Computed values

1. CuLaPtSn$_2$ in No. 129: r2SCAN La 5d projected DOS at the Fermi level (states/eV per La atom) 0.60, La 4f projected DOS at the Fermi level (states/eV per La atom) 0.11, Pt 5d projected DOS at the Fermi level (states/eV per Pt atom) 0.21, Cu 3d projected DOS at the Fermi level (states/eV per Cu atom) 0.090, Sn 5s projected DOS at the Fermi level (states/eV per Sn atom) 0.049, Sn 5p projected DOS at the Fermi level (states/eV per Sn atom) 0.33
2. bismuth scandate in No. 160: r2SCAN n(O 2p) per atom summed over filled states 5.0, VBM-referenced center of mass of the occupied O 2p partial DOS -1.97 eV
3. Nb$_5$Te$_8$ in No. 149: r²SCAN+rVV10 nearest-neighbour Nb–Te distance 2.78 Å
4. β-Al2TiO5 in Cmcm: r2SCAN conduction-band effective mass along a 1.8 m0, b-axis electron effective mass 4.1 m0, effective mass of electrons along the crystallographic c axis 4.2 m0
5. Cu$_2$MgSi$_2$ in No. 139: r2SCAN DOS at the Fermi level 0.32 per eV per atom
6. TiRh6Al in P4/mmm: r2SCAN n(Ti 3d) per atom summed over filled states 2.7, E$_F$-referenced center of mass of the occupied Ti 3d partial DOS -2.32 eV, n(Rh 4d) per atom summed over filled states 8.2, E$_F$-referenced center of mass of the occupied Rh 4d partial DOS -2.77 eV, n(Al 3p) per atom summed over filled states 2.1, E$_F$-referenced center of mass of the occupied Al 3p partial DOS -3.93 eV
7. Sr3Ga4Al7 in C2/m: r2SCAN average Sr Bader charge 1.26 e, average Ga Bader charge -1.55 e, average Al Bader charge 0.34 e
8. Ga$_6$PdRh$_5$ in No. 71: r2SCAN C$_{abs}$/V of a small sphere in water (400–700 nm) 18 μm²/μm³, C$_{abs}$/V of a small sphere in water (700–1350 nm) 7.5 μm²/μm³
9. AlRh$_2$Sc$_6$ in No. 71: r2SCAN hyperbolic window width 0.00 eV, average imaginary part of the interband relative permittivity (800–2500 nm) 42
10. C3H5BrCuN3S in P21/c: r²SCAN+rVV10 ratio of bulk to shear moduli (K/G) 2.60, longitudinal sound velocity v$_L$ 3.12 km s⁻¹, v$_t$ 1.57 km s⁻¹, average speed of sound 1.76 km s⁻¹, Debye temp. 228 K, minimal lattice thermal conductivity (k$_{min}$) 0.66 W/(m·K)
11. C$_{24}$H$_{14}$O in No. 4: r²SCAN+rVV10 average C Bader charge 0.00 e, average H Bader charge 0.09 e, average O Bader charge -1.18 e
12. LaSc$_2$Zn in No. 123: r2SCAN average volume per atom 24.4 A^3/atom
13. AuBa$_{12}$Pt$_5$ in No. 12: r²SCAN+rVV10 Ba 5d projected DOS at the Fermi level (states/eV per Ba atom) 0.53, Pt 5d projected DOS at the Fermi level (states/eV per Pt atom) 0.037, Au 5d projected DOS at the Fermi level (states/eV per Au atom) 0.013
14. Pr2Fe2O3S2 in I4/mmm: r2SCAN G-modulus 49.3 GPa, Young's modulus E 126 GPa, Poisson's coefficient ν 0.28, density 5.83 g cm⁻³, bulk modulus 89.5 GPa, Ranganathan–Ostoja-Starzewski anisotropy index 0.57
15. Cu$_2$MgSe$_4$Si in No. 31: r2SCAN B$_0$ 65 GPa
16. Mn3SeS3 in I-43m: r²SCAN with spin–orbit coupling m$_{orb}$(Mn) for M ∥ a 0.004 μB, m$_{orb}$(Se) for M ∥ a 0.015 μB